Calculated properties

Compound & Symmetry & Functional & E_form [eV/atom] \\
\hline
KCuGeS3 & C2/c & r²SCAN & -0.77 \\
NaW2SbO8 & P1 & r²SCAN+rVV10 & -2.13 \\
ScOs & Pm-3m & r²SCAN & -0.35 \\
MoTc & Pm-3m & r²SCAN & 0.07 \\